DFT results

According to optB86b-vdW, hexagonal Al<sub>5</sub>Ag<sub>3</sub> (P-6m2) has a theoretical energy band gap of 0.0 eV.

According to PET-MAD-S 1.6 (machine-learned potential), tetragonal MgSr<sub>4</sub>S<sub>5</sub> (I4/mmm) has a minimum optical phonon frequency ω<sub>min</sub> at the Γ point (imaginary modes negative) of -146.3 cm-1.

At the Stillinger-Weber (force field) level, Cd₃SeSTe (C222₁, no. 20) shows a V/N of 29 Å³/atom.

According to DFT-LDA, trigonal GaMgTlCl<sub>6</sub> (P312) (keeping the TlMgInCl<sub>6</sub> lattice) has a theoretical direct gap E<sub>g</sub>,dir of 2.881 eV.